DFT results

| formula | space group | functional | crystal density [g/cm3] | energy of cohesion [eV/atom] |
|---|---|---|---|---|
| K8Hg3CdTe4 | Pm-3m | r²SCAN+rVV10 | 4.61 | 2.17 |